DFT results

Q: What does hybrid DFT (HSE06) give for a (11-20)-oriented trigonal Ca2Ni3CuSi2 surface (P3m1) (9.9 Å thin film) (remark: doubtful: it includes the strain energy of another functional's geometry)?
A: The E_surf is 1.42 J m-2.